DFT results

[r2SCAN meta-GGA] hexagonal TaN (space group #189), vacancy-assisted Cu migration, substitutional on the Ta site, paired with a Ta vacancy, chemical potentials limited by the elemental phases or spontaneous vacancy formation, competing compounds neglected (remark: this method missed its lab check; may not be converged with the cell's size; diffusion in real samples may be far faster): diffusion activation energy at the equilibrium vacancy concentration under Ta-rich conditions = 6.62 eV, diffusion activation energy at the equilibrium vacancy concentration under N-rich conditions = 3.92 eV
[LAK on r²SCAN geometries] amorphous In-Zn oxide (In:Zn = 1:2), O atom (bonded to 1 In and 3 Zn; 2.74 Å from the defect) at interstitial H (charge -1; as H on metal; nearest metals Zn at 1.6 Å, Zn at 1.9 Å, In at 2.2 Å, Zn at 3.0 Å and In at 3.4 Å) (remark: such values missed their lab check; a learned potential made the glass; usually not the lowest form at this charge): ¹⁷O QCC (C_Q) = 3.14 MHz
[r²SCAN+rVV10 on rev-vdW-DF2 geometries] pristine (10-10) face of AlN, ordered monolayer of the amine C18H39N (R-NH2 → RNH2*, R = octadecyl), 2.59 × 10¹⁴ molecules/cm², 2 per cell (remark: this kind of calculation missed its lab check; such changes were mostly too negative; protons moved, so the layer isn't quite the equation's product): vacuum level shift ΔE_vac on coating, excluding band bending = -0.89 eV
[harmonic transition-state theory on RPBE//rev-vdW-DF2] the reaction Al(CH3)Cl2* → Al(CH3)Cl* + Cl* on Al-terminated D023-ZrAl3(110): log10(kf/s⁻¹) at 200 °C = 11.6, log10(kf/s⁻¹) at 300 °C = 11.8, log10(kf/s⁻¹) at 400 °C = 12.0, log10(k_rev/s⁻¹) at 300 °C, per site at unit coverages = 10.9, log10 of the reaction probability per incident gas molecule at 300 °C = 0.0
[PBE0-D3(BJ)//ωB97X-D3(BJ)] the product complex of the gas-phase protolysis Co(EtCp)2 + N2H4 → Co(NH2NH)(EtCp) + EtCpH, doublet; EtCpH: 1-ethylcyclopentadiene (remark: not checked against measurements): H − H(separated reactants) at 298 K = 66.6 kJ mol⁻¹
[HSE06 hybrid DFT] monoclinic HfO2, Ba dopant on a Hf site adjacent to a W dopant on a Hf site, charge -2, spin 1, about C1 symmetry, nucleus: Hf with 7 O at 2.06 to 2.27 Å, 3.41 Å from the atom with the most spin (remark: hardly checked against measurements for such a metal; the isotropic part lacks core polarization): smallest-magnitude principal value of the ¹⁷⁷Hf hyperfine tensor = 4.89 MHz, intermediate-magnitude principal value of the ¹⁷⁷Hf hyperfine tensor = 5.30 MHz, hafnium-177 hyperfine interaction tensor eigenvalue farthest from zero = 5.62 MHz
[r²SCAN molecular dynamics] Si(110):H (one H per top Si atom) plus 1.6 nm⁻² of extra H, recoil ejection of SiH2 from the surface, entire SiH2 fragment knocked perpendicularly away from the surface, initially held by 2 Si–Si bonds with its Si atom 1.30 Å lower than the highest atom, lateral cell area 1.25 nm², 0 K (remark: not checked against measurements): outward E_kin of SiH2 after escape (estimate for 6.839 eV recoil) = 0.28 eV, outward E_kin of SiH2 after escape (estimate for 7.703 eV recoil) = 1.33 eV
[r²SCAN+rVV10] α-cristobalite SiO2(101) with 4.9 single silanols per nm², gain peak (mostly the C-O stretch of CO bonded to Ru; the lower in wavenumber of 2 such) in the infrared difference spectrum (after less before, reacting groups only, field normal to the surface, 20 cm-1 line width) of the step O-Ru(C5H5)(CO)2* + H2O → O-Ru(OH)(CO)2* + CpH (earlier: RuCpEt(CO)2 binds at O-H and loses Et as C2H6), 1.6 nm² cell (remark: such values missed their lab check in r2SCAN+rVV10; the product may have lower forms): band position (harmonic approximation) = 2070 cm-1
[r²SCAN ΔSCF] amorphous In-Ga oxide (In:Ga = 1:1), metal with a share of the trapped electrons at an O vacancy (charge 0) (remark: not checked against measurements; a learned potential made the glass; some sites may ionize in a larger cell; some sites aren't minima in HSE06; some sites include a lasting rearrangement of the glass): mean shift in Ga 2p core-electron binding energy (ΔCEBE) across 30 sites where the atom is gallium, measured from that element's average in the defect-free film = -0.45 eV, minimum Ga 2p core-level shift (CLS) across 30 Ga sites, referenced to the mean Ga binding energy in the defect-free film = -1.03 eV, XPS binding-energy shift of Ga 2p from the gallium average in the defect-free film (highest value among 30 sites where the probed atom is Ga) = -0.09 eV, 1σ spread of the Ga 2p core-level binding-energy shift over 30 sites where that atom is Ga = 0.23 eV, average Ga 2p chemical shift for gallium bonded to 3 O (24 sites, relative to the mean gallium binding energy in the defect-free film) = -0.44 eV, average Ga 2p chemical shift for gallium bonded to 4 O (6 sites, relative to the mean gallium binding energy in the defect-free film) = -0.51 eV
[ωB97M-V/SMD//B3LYP-D4] third transition state in the aqueous oxidation of the Ge-Si bond of Ge(SiH3)2(OH)-SiH3 (a cluster model of SiGe) by H2O2 with HCl, 3 further explicit waters, etchant at 1 mol/L, its parts already together, multistep oxidation; at this point: Ge-O forms, O-O breaks and 2 H transfers: Ge–Si(leaving group) Wiberg bond index = 0.21, partial charge on the central Ge from IAO population analysis = 0.06 e, leaving Si atom charge (IAO) = 0.91 e, forming-bond Ge–O Wiberg index = 0.14
[HSE06 hybrid DFT] tetragonal ordered In0.5Al0.5P (space group #115), Co dopant on an Al site (remark: this method missed its lab check on levels): zero-phonon transition energy for electron capture by the q = 0 defect = 2.10 eV, relaxation energy for electron capture in charge state 0 = 0.12 eV, PL band maximum ħω_max for radiative capture of a CBM electron in charge state 0 = 1.97 eV, emission bandwidth at 300 K for electron capture by a center of charge 0 = 0.19 eV
[transition-state theory on HSE06-D3(BJ)//r²SCAN+rVV10] otherwise hydrogen-terminated Ge(001) 2x1 surface, reaction GeH2* → Ge* + H2(g) (elimination from an adsorbed fragment; the group's H leaves with one of its own H atoms) bridging the two atoms of one dimer (Ge and Ge), periodic surface cell, 2.56 nm² (remark: not checked against measurements; the surface rearranged as it relaxed): log10 of k in 1/s for the activated step at a temperature of 300 °C = 3.7, log10 of k in 1/s for the activated step at a temperature of 400 °C = 5.1, log10 of k in 1/s for the activated step at a temperature of 500 °C = 6.1